[r²SCAN] Cs2Au4Cd5 (space group Fmmm): E_form = -0.23 eV/atom
[r²SCAN] CoIr₃ (space group I4/mmm): E_form = 0.00 eV/atom
[r2SCAN+rVV10] MgSc₂Te₄ (space group C2/m): E_form = -1.30 eV/atom
[r2SCAN+rVV10] PuBr3-type DyCl₃: E_form = -2.72 eV/atom; vs measured: formation enthalpy -977 kJ/mol (γ, PuBr3 type, 298 K)